First-principles data

a (11-20)-oriented SrHfSe3 surface (P63/mmc, no. 194) was studied in r2SCAN+rVV10 (remark: perhaps lowered by a distortion), where its surface energy σ equals 0.34 J/m2.